When an Al-on-Ta substitution (Al<sub>Ta</sub>) in trigonal tantalum carbide (Ta<sub>2</sub>C) (P-3m1) (rich limits set by the pure elements or spontaneous vacancies, ignoring other compounds) is calculated with PBEsol on r2SCAN geometries (remark: not checked against measurements), the dissolution energy of Al from bulk Al (Ta-rich) is 1.81 eV and the dissolution energy of Al from bulk Al (C-rich) is 0.81 eV.
When an Al-on-Ti substitution (Al<sub>Ti</sub>) in cubic Ru-Ti compound RuTi (Pm-3m) is calculated with RPBE on r2SCAN geometries (remark: not checked against measurements), the defect formation energy of dissolved Al, chemical potentials fixed by bulk Al and bulk Ti is -0.38 eV.
When a Cu interstitial defect (Cu<sub>i</sub>) in hexagonal titanium aluminum nitride (Ti<sub>2</sub>AlN) (P6<sub>3</sub>/mmc) is calculated with PBEsol on r2SCAN geometries (remark: not checked against measurements), the solution energy of Cu relative to bulk Cu is 1.19 eV.
We ran PBEsol on r2SCAN geometries on an added Cu atom in a-TiN (relaxed from the largest voids, mean over sites) (remark: not checked against measurements; a learned potential made the glass; the glass settled further at some sites) and found that its solution energy relative to bulk Cu is 0.96 eV.
We ran PBEsol on r2SCAN geometries on a Sn-on-Ni substitution (Sn<sub>Ni</sub>) in orthorhombic nickel silicide (NiSi) (Pnma) (rich limits set by the pure elements or spontaneous vacancies, ignoring other compounds) (remark: not checked against measurements) and found that its dissolution energy of Sn from bulk Sn (Ni-rich) is 4.37 eV and its dissolution energy of Sn from bulk Sn (Si-rich) is 3.19 eV.
When one Kr atom in non-crystalline Si<sub>3</sub>N<sub>4</sub> (at one cell's lowest site, centred 2.53 Å from the nearest atom of the undisturbed glass, closest contact Kr to N 2.70 Å) is calculated with r2SCAN on r2SCAN+rVV10 geometries (remark: not checked against measurements; a learned potential made the glass), the E(host + dissolved gas) − E(host) − E(free gas) is 2.26 eV.
When one H2 molecule in amorphous silicon oxycarbide with 9% C and no H (modelled as Si42C10O64) (at one cell's lowest site, centred 2.94 Å from the nearest atom of the undisturbed glass, closest contact H to O 2.59 Å) is calculated with rev-vdW-DF2 on r2SCAN+rVV10 geometries (remark: not checked against measurements; the glass is a bond-switching model), the E(host + dissolved gas) − E(host) − E(free gas) is -0.14 eV.
When an added Ru atom in a-SiCN:H (H content 39 at.%) (charge +3, Fermi level at mid-gap, mean over cells' lowest sites) is calculated with r²SCAN (remark: not checked against measurements; the glass is a bond-switching model; charge or spin leaves the guest in some cells; an electronic state is unsure; the glass settled further in some cells), the solution energy relative to bulk Ru is 7.88 eV and the dissolution energy with respect to a free Ru atom is 1.61 eV.
When a Cl interstitial defect (Cl<sub>i</sub>) in tetragonal Cu-Al compound CuAl<sub>2</sub> (I4/mcm) (most stable site, Cl next to 4 Al, Cl taken from Cl2 gas) is calculated with r²SCAN (remark: not checked against measurements), the solution energy without ZPE correction is 1.20 eV and the heat of solution with zero-point correction is 1.22 eV.
When one N2 molecule in PSG with a 1:8 P:Si atomic ratio (modeled as Si<sub>32</sub>P<sub>4</sub>O<sub>74</sub>) (at one cell's lowest site, centred 2.99 Å from the nearest atom of the undisturbed glass, closest contact N to O 2.92 Å) is calculated with r2SCAN on r2SCAN+rVV10 geometries (remark: not checked against measurements; the glass is a bond-switching model), the E(host + dissolved gas) − E(host) − E(free gas) is 0.02 eV.
When an extra Mg atom in organosilicate glass (SiCOH) with one methyl group to each Si (charge +1, Fermi level at mid-gap, mean over cells' lowest sites) is calculated with r2SCAN+rVV10 on r2SCAN geometries (remark: not checked against measurements; the glass is a bond-switching model), the solution energy relative to bulk Mg is 0.85 eV and the dissolution energy with respect to a free Mg atom is -0.97 eV.
We ran r2SCAN on r2SCAN+rVV10 geometries on one H2O molecule in amorphous Al3O3N (at one cell's lowest site, centred 2.27 Å from the nearest atom of the undisturbed glass, closest contact H to O 1.58 Å) (remark: not checked against measurements; a learned potential made the glass; for the intact gas, which may also react with the glass) and found that its E(host + dissolved gas) − E(host) − E(free gas) is -0.45 eV.
When a H interstitial defect (H<sub>i</sub>) in tetragonal Nb-Al compound NbAl<sub>3</sub> (I4/mmm) (most stable site, H next to 1 Nb and 4 Al, H taken from H2 gas) is calculated with r2SCAN+rVV10 on rescaled r2SCAN geometries (remark: not checked against measurements), the solution energy without ZPE correction is 0.45 eV and the heat of solution with the ZPE correction calculated in r2SCAN is 0.49 eV.
We ran PBE0-D3(BJ) on r2SCAN+rVV10 geometries on one NH3 molecule in non-crystalline SiBCN with 8 atom % H (represented by Si<sub>28</sub>B<sub>24</sub>N<sub>54</sub>C<sub>8</sub>H<sub>10</sub>) (at one cell's lowest site, centred 1.95 Å from the nearest atom of the undisturbed glass, closest contact N to B 1.61 Å) (remark: not checked against measurements; the glass is a bond-switching model; for the intact gas, which may also react with the glass) and found that its E(host + dissolved gas) − E(host) − E(free gas) is -1.21 eV.
When O trapped at a vacancy of Mo in Mo3Si (Pm-3n) (O next to 1 Si and 2 Mo, including the vacancy's formation, O taken from H2O with release of H2, removed Mo referred to the pure element) is calculated with r²SCAN (remark: not checked against measurements), the solution energy without ZPE correction is 3.19 eV and the heat of solution with zero-point correction is 2.96 eV.
We ran PBE0-D3(BJ) on r2SCAN+rVV10 geometries on one NH3 molecule in amorphous Si<sub>44</sub>N<sub>62</sub>H<sub>26</sub> (a model of SiN:H at 20 at.% H concentration) (at one cell's lowest site, centred 2.23 Å from the nearest atom of the undisturbed glass, closest contact N to H 2.13 Å) (remark: not checked against measurements; the glass is a bond-switching model; for the intact gas, which may also react with the glass) and found that its E(host + dissolved gas) − E(host) − E(free gas) is -0.83 eV.